Simulation summary

According to rev-vdW-DF2, atomic Al adsorbate/Rh(211) system has a net Bader charge on the adsorbate of 1.36 e, a work function change on adsorption (one adsorbate per 1.07 nm²) of -0.12 eV and a highest harmonic wavenumber of the adsorbate of 278 cm-1.
According to rev-vdW-DF2, NH2NH adsorbed on the MeCp-precovered Ir(111) surface (1.9 MeCp/nm²) (1.61 nm² cell) has a net Bader charge on the adsorbate of -0.18 e, a work function change on adsorption of -0.50 eV and a highest harmonic wavenumber of the adsorbate of 3350 cm-1.
At the r2SCAN+rVV10 level, tricarbonyl(1,3-cyclohexadiene)ruthenium adsorbed on amorphous Si2N2O with 1.7 NH2, 3.4 OH and 3.4 NH per nm² (coverage 0.85 per nm², intact) (remark: one small patch, and a learned potential made the glass; the surface is metastable, as it has a lower form) shows a net Bader charge on the adsorbate of 0.00 e and a vacuum level shift on adsorption of 0.13 eV.
At the r2SCAN+rVV10 level, SiH2(NMe2)2 adsorbed on bare W(110) (coverage 0.88 per nm², intact) shows a net Bader charge on the adsorbate of -0.59 e and a work function change on adsorption of -1.36 eV.